HSE06@PBE run on Ta3SbO10 (Pm), +1.6% uniaxial strain along [100], other dimensions held finished: calculated minimum direct energy gap = 3.931 eV
HSE06 run on HfSi3O8 (C2, No. 5) finished: calculated minimum direct energy gap = 6.867 eV